HSE06 run on SiO2 on Si(001) (model 4), Si atom (bonded to 1 F at 1.57 Å and 3 O at 1.61 to 1.62 Å; bonded to the added F; 3.4 Å into the amorphous SiO2 from the interface) at a Si dangling bond (backed by three O) with added F (charge 0; 2.6 Å into the amorphous SiO2 from the interface) in a stack (remark: one small model of the interface) finished: intrinsic-atomic-orbital (IAO) charge of Si (ground state) = 1.90 e
HSE06 on HSE06+D3(BJ) geometries run on a-SiO₂/ML-MoS₂, Si atom (bonded to 3 O at 1.62 to 1.66 Å and 1 Si at 2.35 Å; 1.6 Å from the defect's centre; 3.1 Å into the amorphous SiO2 from the interface) at an O vacancy (charge 0; 1.8 Å into the amorphous SiO2 from the interface) in a stack (remark: one small model of the interface) finished: intrinsic-atomic-orbital (IAO) charge of Si (ground state) = 1.36 e